Computed values

r2SCAN with a full core hole gives an O atom (neighbours Ga at 1.86 Å (which has 4 O), Zn at 1.95 Å (4 O), In at 2.13 Å (6 O); 1.99 Å from the defect) at an O vacancy (charge +2; the missing O was bonded to 2 Ga and 1 Zn; nearest metals Ga at 2.1 Å, Zn at 2.2 Å, Ga at 2.6 Å, Zn at 3.0 Å and In at 3.2 Å) in InGaZnO$_{4}$ in the amorphous phase (broadened by 1 eV, energy scale aligned to the experimental peak of ZnO) (remark: such values missed their lab check; a learned potential made the glass) a leading-edge position of the O K-edge XAS at σ$_{abs}$ = 0.25 Mb of 531.72 eV, an E$_{centroid}$ (O K-edge XAS, 528–548 eV) of 538.38 eV, an energy of the 1st of 4 peaks in the oxygen K-edge X-ray absorption spectrum of 533.3 eV, an O K-edge XAS peak position (peak 2 of 4) of 535.6 eV, a position of the 3rd of 4 oxygen K-edge X-ray absorption peaks of 539.1 eV and an O K-edge XANES peak energy (peak 4 of 4) of 541.9 eV.